[r2SCAN] AlH6LiNa2 (Fm-3m, cubic): theoretical band gap = 3.33 eV
[optB88-vdW] Hf3S2Se8V2 (P3m1, trigonal): theoretical band gap = 0.00 eV